First-principles data

β-Si3N4, Bi atom occupying a Si lattice site, total magnetic moment 0 μB for q = +1 and 1 μB for q = 0
functional: HSE06
remark: one charge is never the lowest (negative U); such barriers missed their lab check, and real ones can be far lower
classical electron-capture energy barrier from the crossing of the configuration-coordinate curves, initial charge +1: 2.23 eV
nonradiative electron capture barrier in the Marcus approximation, charge state +1 before capture: 2.11 eV
ΔE_b for hole capture, q = 0 (classical, from potential energy curves along the configuration coordinate): 0.59 eV
Marcus activation energy for hole capture by the defect in charge state 0: 0.47 eV